DFT results

cubic Sn$_3$C$_5$ (P$\bar{4}$3m, No. 215)
functional: LDA
volume: 12.3 Å³/atom

B1 strontia, neutral Sr vacancy (V$_{Sr}$), 32-site supercell
functional: r²SCAN
net spin moment of the cell: 1.999 μB
largest spin moment on one atom: 0.256 μB

hexagonal-diamond germanium(11$\bar{2}$0) slab, H-passivated thin film, t = 4.0 Å
functional: GGA-PBEsol
distance between the film's outermost nuclei other than H: 1.927 Å
shortest distance between two atoms other than H: 2.426 Å

hexagonal ZrMoN$_2$(11$\bar{2}$0) slab (P$\bar{6}$m2, No. 187), thickness t = 8.9 Å
functional: r²SCAN
surface energy: 1.77 J/m2

monoclinic In$_3$Ga$_3$Se$_4$Te$_2$ (Cm, No. 8)
functional: PET-OMat-S+D3(BJ) (machine-learned potential)
energy of formation: -0.43 eV/atom

orthorhombic SnSi$_2$Ge$_3$(010) slab (Imm2, No. 44), H-passivated thin film, t = 18.2 Å
functional: SevenNet-l3i5 (machine-learned potential)
surface energy relative to the bulk and H2 molecules: 0.299 J/m²

monoclinic MgP$_2$TiS$_6$ (C2, No. 5)
functional: PBE+D3(BJ)
remark: not the ground state
energy of formation: -0.81 eV/atom

rhombohedral Hf$_9$Si$_9$C$_{16}$P$_2$ (R3m, No. 160), well-separated dopants
functional: r²SCAN
lattice constant a: 10.22 Å
lattice constant c: 16.57 Å
shortest distance between the two P atoms: 5.497 Å

monoclinic Bi$_3$SbS$_3$Te$_3$ (Pm, No. 6), nanosheet, thickness of 2 layers
functional: PBE+D3(BJ)
cleavage energy: 0.41 J/m2

trigonal Ti$_3$AlN$_4$ (P3m1, No. 156), neutral N vacancy (V$_{N}$) (site 3 of 4), 32-site supercell
functional: GGA-PBE
density of states within about 0.4 eV of the Fermi level: 0.552 states/eV per atom

InAlAsP (Pmm2), neutral In vacancy, 32-atom cell, from the pure elements
functional: PW91
remark: doubtful: it includes the strain energy of another functional's geometry
defect formation energy: 3.27 eV

B3 aluminum antimonide(110) slab, thickness t = 6.6 Å
functional: r²SCAN
mean distance to the nearest neighbour: 2.666 Å
distance between the film's outermost nuclei: 4.871 Å
shortest distance between two atoms: 2.654 Å

rhombohedral boron nitride, nanosheet, thickness of 3 layers
functional: LDA
hole mass (harmonic mean over directions): 1.095 m_e

TiSi (titanium monosilicide), (010)-cut slab, ~8 Å thick, outermost Ti replaced by W
functional: GGA-PBE
mean distance to the nearest neighbour: 2.635 Å
height between the outermost atoms: 6.371 Å
distance from a replaced site to the nearest atom of the rest of the film: 2.633 Å

rhombohedral ordered KO$_3$Br$_{0.5}$Cl$_{0.5}$ (R3m, No. 160), Se substituting for Cl (Se$_{Cl}$), substituted fraction x = 1/4
functional: GGA-PBEsol
net spin moment of the cell: 1 μB
largest spin moment on one atom: 0.161 μB

Si$_3$H, nanosheet, outermost H replaced by Cl
functional: GGA-PBE
mean distance to the nearest neighbour: 2.224 Å
height between the outermost atoms: 11.24 Å
distance from a replaced site to the nearest atom of the rest of the film: 2.081 Å